Simulation summary

tetragonal Hf₂As₃Se (space group No. 99) was studied in r2SCAN+rVV10, where its density equals 9.65 g/cm³, its energy above competing phases equals 56 meV/atom, its cohesive energy equals 5.20 eV/atom and its states at Fermi level equals 0.17 per eV per atom.
Within DFT (r2SCAN), Li3MgPt2H12 (space group P-4m2) is found to have a density of 5.09 g/cm³, an energy above competing phases of 50 meV/atom, a cohesive energy of 2.89 eV/atom and a states at Fermi level of 0.08 per eV per atom.
orthorhombic SnYLiTe₃ (space group No. 44) was studied in r2SCAN+rVV10, where its density equals 5.51 g/cm³, its energy above competing phases equals 37 meV/atom and its cohesive energy equals 3.90 eV/atom.
CaZnBi2 (space group I4/mmm) was studied in r2SCAN+rVV10, where its density equals 8.02 g/cm³, its energy above competing phases equals 44 meV/atom, its cohesive energy equals 2.71 eV/atom and its states at Fermi level equals 0.17 per eV per atom.
Within r2SCAN+rVV10, rhombohedral InAuO₂ (space group No. 166) is found to have a density of 9.80 g/cm³ and a cohesive energy of 4.24 eV/atom.
Within r2SCAN+rVV10, orthorhombic Be₂Hf₄GeSiTe₂ (space group No. 25) is found to have a density of 10.09 g/cm³, an energy above competing phases of 7 meV/atom, a cohesive energy of 5.59 eV/atom and a states at Fermi level of 0.16 per eV per atom.
MgGeSb2 (space group I-42d) was studied in r2SCAN+rVV10, where its density equals 4.55 g/cm³, its energy above competing phases equals 93 meV/atom and its cohesive energy equals 2.97 eV/atom.
orthorhombic NiCs₂GeO₄ (space group No. 29) was studied in r2SCAN+U, where its density equals 5.32 g/cm³ and its energy above competing phases equals 87 meV/atom.
orthorhombic ordered Ba₀.₇₅Sr₀.₂₅Si (space group No. 25) was studied in DFT (r2SCAN), where its density equals 4.14 g/cm³, its energy above competing phases equals 8 meV/atom, its cohesive energy equals 3.85 eV/atom and its states at Fermi level equals 0.27 per eV per atom.
tetragonal LaBa₄O₄ (space group No. 87) was studied in DFT (r2SCAN), where its density equals 5.96 g/cm³, its energy above competing phases equals 138 meV/atom, its cohesive energy equals 5.04 eV/atom and its states at Fermi level equals 0.39 per eV per atom.
monoclinic Se₈S (space group No. 5) was studied in r2SCAN+rVV10, where its density equals 4.59 g/cm³, its energy above competing phases equals 13 meV/atom and its cohesive energy equals 2.73 eV/atom.
hexagonal AuSr₂Ge₃ (space group No. 191) was studied in DFT (r2SCAN), where its density equals 6.52 g/cm³, its energy above competing phases equals 9 meV/atom, its cohesive energy equals 3.82 eV/atom and its states at Fermi level equals 0.23 per eV per atom.
Within DFT (r2SCAN), fluorite-type platinum dialuminide (space group No. 225) is found to have a density of 8.04 g/cm³, a cohesive energy of 5.25 eV/atom and a states at Fermi level of 0.38 per eV per atom. In the lab, PtAl2 (Fm-3m) shows a density of 7.963 g/cm³ (X-ray).
Hf2ZrTi2N5 (space group I4/mmm) was studied in DFT (r2SCAN), where its density equals 9.28 g/cm³, its energy above competing phases equals 69 meV/atom, its cohesive energy equals 7.05 eV/atom and its states at Fermi level equals 0.39 per eV per atom.
TaRe (space group Pm-3m) was studied in r2SCAN+rVV10, where its density equals 18.98 g/cm³, its cohesive energy equals 8.68 eV/atom and its states at Fermi level equals 0.207 per eV per atom.
HgGa2Si4Se2 (space group P63/mmc) was studied in r2SCAN+rVV10, where its density equals 4.76 g/cm³, its energy above competing phases equals 32 meV/atom and its cohesive energy equals 3.77 eV/atom.
HgCdTe2 (space group R3m) was studied in DFT (r2SCAN), where its density equals 6.67 g/cm³, its energy above competing phases equals 4 meV/atom and its cohesive energy equals 1.90 eV/atom.
cubic Ni₃Ba₄H₁₂ (space group No. 229) was studied in DFT-PBEsol, where its density equals 5.44 g/cm³, its energy above competing phases equals -6 meV/atom and its states at Fermi level equals 0.19 per eV per atom.
orthorhombic Ta₃BC₂ (space group No. 63) was studied in DFT (r2SCAN), where its density equals 14.25 g/cm³, its energy above competing phases equals 2 meV/atom, its cohesive energy equals 8.30 eV/atom and its states at Fermi level equals 0.21 per eV per atom.
trigonal Mg₈Ca₃NaP₇S (space group No. 156) was studied in hybrid DFT (HSE06), where its density equals 2.24 g/cm³.
Within DFT (r2SCAN), rutile-type iron dioxide is found to have a density of 4.94 g/cm³, an energy above competing phases of -11 meV/atom and a cohesive energy of 4.87 eV/atom.
trigonal Ga₇N₆ (space group No. 156) was studied in DFT (r2SCAN), where its density equals 6.04 g/cm³, its energy above competing phases equals 68 meV/atom, its cohesive energy equals 4.27 eV/atom and its states at Fermi level equals 0.04 per eV per atom.
Within DFT (r2SCAN), triclinic Pt₂Pd₃K₄Cs₆C₁₀ (space group No. 1) is found to have a density of 4.32 g/cm³, an energy above competing phases of 22 meV/atom and a cohesive energy of 4.38 eV/atom.
orthorhombic CdTlAsSe₃ (space group No. 31) was studied in DFT (r2SCAN), where its density equals 5.60 g/cm³, its energy above competing phases equals 23 meV/atom and its cohesive energy equals 2.70 eV/atom.
orthorhombic Bi₂Pt₃Sb (space group No. 63) was studied in r2SCAN+rVV10, where its density equals 14.11 g/cm³, its energy above competing phases equals -1 meV/atom, its cohesive energy equals 4.66 eV/atom and its states at Fermi level equals 0.44 per eV per atom.
Li4Ni3Ti2O9 (space group C2/m) was studied in DFT (r2SCAN), where its density equals 4.71 g/cm³, its energy above competing phases equals 21 meV/atom and its cohesive energy equals 5.35 eV/atom.
Within DFT (r2SCAN), monoclinic Li₅Si₂B₁₂ (space group No. 5) is found to have a density of 1.87 g/cm³, an energy above competing phases of 38 meV/atom, a cohesive energy of 5.03 eV/atom and a states at Fermi level of 0.04 per eV per atom.
Within DFT (r2SCAN), MnBe4 (space group R-3m) is found to have a density of 3.44 g/cm³, an energy above competing phases of 135 meV/atom, a cohesive energy of 3.70 eV/atom and a states at Fermi level of 0.29 per eV per atom.
hexagonal Ag₂Ba (space group No. 191) was studied in r2SCAN+rVV10, where its density equals 6.75 g/cm³, its energy above competing phases equals -29 meV/atom, its cohesive energy equals 3.10 eV/atom and its states at Fermi level equals 0.33 per eV per atom.
Within r2SCAN+U, monoclinic lanthanum orthovanadate is found to have a density of 5.04 g/cm³ and an energy above competing phases of 10 meV/atom.
Within DFT (r2SCAN), rhombohedral BiSn₂Sb₄ (space group No. 166) is found to have a density of 7.43 g/cm³, an energy above competing phases of 78 meV/atom, a cohesive energy of 2.65 eV/atom and a states at Fermi level of 0.49 per eV per atom.
orthorhombic Zn₅O₄S (space group No. 62) was studied in DFT (r2SCAN), where its density equals 6.18 g/cm³, its energy above competing phases equals 259 meV/atom, its cohesive energy equals 3.41 eV/atom and its states at Fermi level equals 0.04 per eV per atom.